DFT results

- SrTlO₃ [Pm3̄m], at the lattice parameters of BaTlO₃: DFT-r2SCAN bulk modulus 93 GPa
- Sc₄AsS₄ [C2/m]: DFT-r2SCAN bulk modulus 74 GPa
- RbReF6 [Fm-3m]: SevenNet-0 (machine-learned potential) bulk modulus 13 GPa
- SnPd₂Te₃Se₃ [P3m1]: MACE-MPA-0 (machine-learned potential) bulk modulus 30 GPa
- Rb₂PdPtO₄ [P1]: SevenNet-0 (machine-learned potential) bulk modulus 31 GPa
- Cr5Te6Se2 [C2/m]: MACE-MPA-0 (machine-learned potential) bulk modulus 38 GPa
- Cu₂CdSiS₄ [I4̄2m]: PET-OMAD-S (machine-learned potential) bulk modulus 82 GPa
- Cd₂HgZnS₄ [Cm]: SevenNet-0 (machine-learned potential) bulk modulus 54 GPa
- MgCoNi2B [P4/mmm]: DFT (LDA) bulk modulus 190 GPa
- CsZnBiBr₆ [P3̄1c]: PET-MAD-S 1.6 (machine-learned potential) bulk modulus 18 GPa
- Rh₂AuGe [Fm3̄m], at the lattice parameters of Rh₂CuGe: SevenNet-0 (machine-learned potential) bulk modulus 363 GPa
- TaGe₂ [Pnma], at the lattice parameters of MoGe₂: DFT-r2SCAN bulk modulus 210 GPa
- MnFe₃Co₂ [Pm]: MEAM (force field) bulk modulus 190 GPa
- Ba4HgPb2 [R-3m], on the lattice of Sr4HgPb2: DFT-PBEsol bulk modulus 37 GPa
- CS₂ [P4₂/mnm], under 0.5 GPa: r2SCAN+D3(BJ) bulk modulus 9 GPa
- Sn₃SiO₈ [C222]: SevenNet-l3i5+D3(BJ) (machine-learned potential) bulk modulus 161 GPa